We ran DFT-PBE on FeBC in P63mc (remark: doubtful) and found that its c-axis lattice parameter is 7.522 Å and its average distance from the Fe site to its 14 nearest neighbors is 2.456 Å.